1. Ni2NbSn (space group Fm-3m): MS2 ΔH_f -0.24 eV per atom